Simulation summary

We ran DFT-r2SCAN on a single oxygen vacancy with an added SH unit near the amorphous Al2O3/amorphous InGaZnO4 heterointerface (at a depth of 0.2 Å in amorphous InGaZnO4 from interface 1) (remark: one site in one model; a lower structure may be missing; the passivant doesn't stay bonded at the defect; an unsure charge correction; not checked against measurements) and found that its SH binding energy E_b (free-radical reference, E_F at the a-InGaZnO4 VBM, positive = bound) is 4.79 eV and its energy required to remove the bound SH as a free radical with the electron chemical potential at mid-gap of amorphous InGaZnO4 is 2.53 eV.